r2SCAN+SOC predicts that BaIn2Te4 (P4/nbm) has a valence-band spin-splitting energy of 0.00 meV, a valence-band linear Rashba/Dresselhaus spin-splitting coefficient of 0.00 eV Å, a spin splitting of the conduction band of 0.00 meV and a conduction-band spin-splitting constant α of 0.00 eV Å. r2SCAN+SOC predicts that HfBeCs2S4 (Fddd) has a valence-band spin-splitting energy of 0.00 meV, a valence-band linear Rashba/Dresselhaus spin-splitting coefficient of 0.00 eV Å, a spin splitting of the conduction band of 0.00 meV and a conduction-band spin-splitting constant α of 0.00 eV Å. r2SCAN+SOC gives InZnAgSe3 (Cm) a valence-band spin-splitting energy of 2 meV, a valence-band linear Rashba/Dresselhaus spin-splitting coefficient of 0.16 eV Å, a spin splitting of the conduction band of 1 meV and a conduction-band spin-splitting constant α of 0.14 eV Å. r2SCAN+SOC predicts that CaAsO2Cl (P2_1/m) has a valence-band spin-splitting energy of 0.00 meV, a valence-band linear Rashba/Dresselhaus spin-splitting coefficient of 0.00 eV Å, a spin splitting of the conduction band of 0.00 meV and a conduction-band spin-splitting constant α of 0.00 eV Å. r2SCAN+SOC predicts that C17H16O2S (P-1) has a valence-band spin-splitting energy of 0.00 meV, a valence-band linear Rashba/Dresselhaus spin-splitting coefficient of 0.00 eV Å, a spin splitting of the conduction band of 0.00 meV and a conduction-band spin-splitting constant α of 0.00 eV Å. r2SCAN+SOC gives MgTiTeO6 (P-31c) a valence-band spin-splitting energy of 0.00 meV, a valence-band linear Rashba/Dresselhaus spin-splitting coefficient of 0.00 eV Å, a spin splitting of the conduction band of 0.00 meV and a conduction-band spin-splitting constant α of 0.00 eV Å. r2SCAN+SOC predicts that Pb4CaTe5 (I4/mmm) has a valence-band spin-splitting energy of 0.00 meV, a valence-band linear Rashba/Dresselhaus spin-splitting coefficient of 0.00 eV Å, a spin splitting of the conduction band of 0.00 meV and a conduction-band spin-splitting constant α of 0.00 eV Å. r2SCAN+SOC gives NaSrP3O9 (P-1) a valence-band spin-splitting energy of 0.00 meV, a valence-band linear Rashba/Dresselhaus spin-splitting coefficient of 0.00 eV Å, a spin splitting of the conduction band of 0.00 meV and a conduction-band spin-splitting constant α of 0.00 eV Å.